DFT results

HSE12 predicts that C2 Ga1 Ge1 V4 (P-6m2) has an elastic constant C33 of 336.2 GPa, an elastic constant C44 of 185.8 GPa, a Poisson's ratio (Hill average) of 0.250, a longitudinal speed of sound in a polycrystal of 7.489 km/s, a transverse speed of sound in a polycrystal of 4.325 km/s and an elastic Debye temperature of 634.3 K.